DFT results

We ran PBE0-D3(BJ) on r2SCAN+rVV10 geometries on one He atom in amorphous Al2O3 (at one cell's bottleneck, in a ring of 4 Al and 4 O atoms, centred 1.91 Å from the nearest atom of the undisturbed glass, closest contact He to O 2.05 Å) (remark: not checked against measurements; a learned potential made the glass) and found that its permeation barrier (highest point on the lowest-barrier path through the glass, relative to the free gas) is 1.51 eV and its diffusion activation energy ED (maximum along the most favourable pathway through the glass, measured from the most stable site) is 1.35 eV. When the first transition state in the aqueous oxidation of the Si-Si bond of Si(SiH3)(OH)2-SiH3 (a cluster model of silicon) by peracetic acid with HF (3 further explicit waters, etchant at 1 mol/L, its parts already together, multistep oxidation; at this point: Si-O forms and H transfer) is calculated with B3LYP-D4/C-PCM, the Si–Si distance to the leaving group is 2.357 angstrom, the absolute value of the imaginary frequency is 124 cm^-1, the interatomic distance r(Si-O) for the developing bond is 2.234 angstrom and the bond angle between the attacking and departing groups is 78 deg. When the aqueous cleavage of the Ga-P bond of Ga(OH)2(H2O)-PH2 (a cluster model of GaP) by OH⁻ (3 further explicit waters, etchant at 1 mol/L, hydrolysis) is calculated with PBE0-D3(BJ)/SMD//B3LYP-D4 (remark: this method missed its lab check; in ωB97M-V/SMD it lies below a neighboring minimum, so is no barrier from that side; includes the metal's uptake of water; the metal may hold too few waters), the Gibbs free energy of the second transition state (H transfer) relative to the separated reactants at 25 °C is 11.8 kJ mol⁻¹. When the reaction Co(tmeda)Cl* + AlH(CH3)2Cl* → Co(tmeda)(CH3)Cl* + AlH(CH3)Cl* on Al/Co-terminated CoAl(110) (tmeda: tetramethylethylenediamine) is calculated with r2SCAN+rVV10//rev-vdW-DF2 (remark: the same calculation in rev-vdW-DF2 missed its lab check; the energy of spin polarization is rev-vdW-DF2's; may be too high, as its change with spin is borrowed; only an estimate, as no saddle converged; the slab's lower magnetic state isn't used), the Ea relative to separately adsorbed reactants is 1.16 eV. When Ir in an interstitial position in monoclinic hafnium(IV) oxide (space group P2_1/c) (net spin 1 μB at charge 0 and 0 μB at charge -1, in a metastable form at charge -1) is calculated with HSE06 (remark: one charge is never the lowest (negative U); the host also self-traps holes; from an extrapolated curve; such barriers missed their lab check, and real ones can be far lower), the Eb,p (classical, CC diagram, q = -1 before capture) is 2.38 eV. We ran HISS on W substituting for Si in 4H-carborundum (on the quasi-cubic site of Si, net spin 1 μB at charge +1 and 2 μB at charge 0) (remark: such barriers missed their lab check, and real ones can be far lower) and found that its classical electron trapping barrier from configuration-coordinate potential energy curves, defect charge +1 before capture is 1.82 eV, its Marcus activation energy for electron capture by the defect in charge state +1 is 1.40 eV and its non-radiative hole-capture barrier by Marcus theory, starting from charge state 0 is 1.58 eV. We ran rev-vdW-DF2 on an α-In2Se3/α-In2Se3 bilayer (top layer fourfold side up, bottom layer fourfold side down, stacking AbBcA BaCcB) (at +4% biaxial strain, sites lettered from the bottom, anions in capitals) (remark: not checked against measurements; rough, as the gap is nearly or fully closed) and found that its electrostatic potential of the top vacuum region relative to the bottom one is 31.4 mV, its in-plane rigid-layer mode frequency is 14.2 cm^-1, its rigid-layer LBM frequency is 22.4 cm^-1 and its interlayer electrostatic potential difference (top minus bottom, averaged over each layer's atoms) is 32.9 mV. We ran r2SCAN+rVV10//rev-vdW-DF2 on the reaction Ru(CH3NC(CH3)NCH2)(Me-amd)(CO)2* → Ru(Me-amd)(CO)2* + CH3NC(CH3)NCH2* on Ru(10-15) (Me-amd: N,N'-dimethylacetamidinate) (remark: this method puts whole depositions too far uphill) and found that its energy of reaction with all species adsorbed separately is -1.49 eV. We ran r2SCAN + Kubo-Greenwood on PBEsol geometries on amorphous-phase Rh35Al65 (melt-quenched, atoms at rest) (remark: this method missed its lab check on glasses; a learned potential made the glass) and found that its electrical resistivity in the T → 0 limit is 215 uOhm cm. We ran RPBE on r2SCAN geometries on Ti_Ru substitutional defect in amorphous Ru37Ta37N26 (mean over sites) (remark: not checked against measurements; a learned potential made the glass; some hops differ from the host atom's; only 1 site gave a value; sites were chosen for an easy hop of the host's atom) and found that its impurity–vacancy binding energy with a neighboring V_Ru (positive values mean attraction) is 0.28 eV and its relative activation energy for vacancy hopping vs Ru (barrier difference less binding) is -1.52 eV. We ran PBEsol + Boltzmann transport with a constant relaxation time on orthorhombic Sr3Al2Sn2 (space group Immm) (r2SCAN structure, axes a < b < c) (remark: the same calculation in r2SCAN missed its lab check on Hall coefficients for a constant mean free path; a component's sign depends on the scattering that is assumed; so anisotropic that a polycrystal's value can lie far from the mean) and found that its 295 K ordinary Hall coeff. (low field, B along a, − for electrons, + for holes) is 1.84 ×10⁻¹⁰ m³/C, its initial slope dρ_H/dB of the ordinary Hall resistivity for B ∥ b at 295 K (negative if electron-like) is -2.17 ×10⁻¹⁰ m³/C, its ordinary Hall coefficient R0 in the low-field limit (T = 295 K, H ∥ c, negative for electrons) is 5.33 ×10⁻¹⁰ m³/C and its 295 K ordinary Hall coeff. (low field, avg. over directions, − for electrons, + for holes) is 1.67 ×10⁻¹⁰ m³/C. When polar orthorhombic (Pca21) ZrO2 with Sc on 6.25% of the cation sites and compensating vacancies on 1.56% of the O sites ((001) film at -1% biaxial strain, one quasi-random Zr30Sc2O63 cell) is calculated with r2SCAN+rVV10 (remark: not checked against measurements), the εr^S (static, mean) is 24.0, the low-frequency dielectric constant along the growth direction at constant strain is 27.0, the mean electronic dielectric constant is 5.01, the εaa(0) at fixed strain, a being the long axis is 20.4, the static relative permittivity εr along the b axis at constant strain is 24.7 and the static dielectric constant along the polar c axis at fixed strain is 27.0. When the gas-phase DI process e⁻ + VO(NH2)2 → 2e⁻ + VO(NH2)⁺ + NH2 is calculated with ωB97M-V//ωB97X-D3(BJ) (remark: not checked against measurements), the thermochemical threshold at 0 K is 11.47 eV. When H2O adsorbed on a full inhibitor layer of aniline (bound by aniline + OH* → C6H6N* + H2O; 2.7 per nm²) on amorphous TiO2 with 4.1 OH per nm² (1.46 nm² cell, gas at 10 Pa) is calculated with transition-state theory on r2SCAN+rVV10 (remark: this method missed its lab check on layers' densities and losses; one patch of a glass that a learned potential made), the log10(equilibrium coverage) of the molecularly adsorbed species at 250 °C, as a fraction of sites and with reactions neglected is -5.3. When rutile-type TiO2 with 1 Sr and 2 Ta substituted on the Ti sublattice per 8-formula-unit cell (lowest arrangement found, stress-free, space group Cm, the ideal rutile cell's axes a ≤ b) is calculated with PBEsol (remark: the same calculation in PBEsol on the r2SCAN+rVV10 structure missed its lab check), the optical dielectric constant ε_opt (E ∥ a) is 5.07, the high-frequency dielectric constant along b is 5.07 and the cc component of the high-frequency dielectric tensor ε∞ is 6.01. When the H3PO4-assisted Si(NH2)2(OH)-NHSiH3 + H2O reaction (aqueous Si–N cleavage, silicon nitride cluster model) (3 further explicit waters, etchant at 1 mol/L, associative path) is calculated with ωB97M-V/C-PCM//B3LYP-D4 (remark: this method missed its lab check; the change with temperature is unreliable; probably overstates the barrier, as another protonated group would leave first; ωB97M-V's Si-N barriers are far below those from measured etch rates), the log10 k (Eyring, per bond, k in s⁻¹, 80 °C, 1 M etchant) is 3.4 and the log10 k (Eyring, per bond, k in s⁻¹, 160 °C, 1 M etchant) is 4.9.